Simulation summary

DFT (LDA) run on Mo4FeCoB4 in P4/m, No. 83, +1% (110) biaxial strain finished: total magnetic moment per atom = 0.20 μB/atom